Computed values

Task: estimate the r²SCAN+rVV10 result for SrH2Br4 (I-42d, #122).
Answer: formation energy -1.14 eV per atom

Task: estimate the r2SCAN result for Sc2HfGaC (P4/mmm, #123).
Answer: formation energy -0.72 eV per atom

Task: estimate the r²SCAN+rVV10 result for KAg2RhCl8 (P-1).
Answer: formation energy -0.94 eV per atom

Task: estimate the r2SCAN result for Ag2Ga3 (C2/c, #15).
Answer: formation energy 0.08 eV per atom

Task: estimate the r2SCAN result for Cu2Cr3TaS8 (Pmma, #51).
Answer: formation energy -0.96 eV per atom

Q: What does r2SCAN give for SrPd4Au8 (I4/mmm, #139)?
A: The formation energy is -0.28 eV per atom.

Task: estimate the r2SCAN result for WPt4 (I4/m, #87).
Answer: formation energy -0.28 eV per atom

Task: estimate the r2SCAN result for Si (silicon) (P2221, #17).
Answer: formation energy 0.06 eV per atom

Task: estimate the r2SCAN result for LiCuRu2O6 (Cm, #8).
Answer: formation energy -1.14 eV per atom

Task: estimate the r2SCAN result for Ba2Ti6O11N2 (Cm, #8).
Answer: formation energy -3.09 eV per atom

Task: estimate the r²SCAN+rVV10 result for Ca3BiP (P2/m, #10).
Answer: formation energy -1.16 eV per atom

Q: What does r²SCAN+rVV10 give for CsTlCdSe2 (C2/m, #12)?
A: The formation energy is -0.88 eV per atom.

Q: What does r2SCAN give for La3Co (Pnma, #62)?
A: The formation energy is -0.02 eV per atom.

Q: What does r²SCAN+U give for LiV2O2(BO3) (P21/c, #14)?
A: The formation energy is -2.57 eV per atom.

Q: What does r2SCAN give for MgPd7 (Fm-3m, #225)?
A: The formation energy is -0.26 eV per atom.

Task: estimate the r2SCAN result for La3Pd4Zn7 (C2/m).
Answer: formation energy -0.61 eV per atom

Task: estimate the r2SCAN result for Ca3CuAl3Sn2 (P-62m, #189).
Answer: formation energy -0.46 eV per atom

Task: estimate the r2SCAN result for Ca2(SO4)(OH)2 (C2/c, #15).
Answer: formation energy -2.21 eV per atom

Task: estimate the r2SCAN result for YPdSi2 (Pnma, #62).
Answer: formation energy -0.89 eV per atom

Q: What does r2SCAN give for Ba5Sr2Mg (Pmc21, #26)?
A: The formation energy is -0.01 eV per atom.

Q: What does r2SCAN give for MgTiNi (P4/nmm, #129)?
A: The formation energy is -0.23 eV per atom.

Task: estimate the r2SCAN result for CoPd12In3 (P4/mmm).
Answer: formation energy -0.35 eV per atom

Task: estimate the r2SCAN result for Mg6Pt5Ga (Immm, #71).
Answer: formation energy -0.78 eV per atom

Q: What does r2SCAN give for Er3Ru2Ge3 (Cmcm, #63)?
A: The formation energy is -0.87 eV per atom.